DFT results

compound & symmetry & functional & result \\
\hline
MgZn$_{4}$SeTe$_{4}$ & R3m & DD-RSH-CAM & theoretical min. direct gap 2.112 eV \\
GaAl$_{2}$P$_{2}$Sb & I-4m2 & rSCAN & theoretical min. direct gap 1.336 eV \\
LaTeF & P-6m2 & HSE & theoretical min. direct gap 1.406 eV \\
Na$_{2}$InScS$_{4}$ & P-3m1 & HSE & theoretical min. direct gap 3.162 eV; m$_{h}$* (harmonic average over directions) 0.595 m_0; Hill shear modulus 27.39 GPa; Young's modulus E in the Hill approximation 70.27 GPa; c$_{11}$ 115.6 GPa; c$_{12}$ 35.50 GPa \\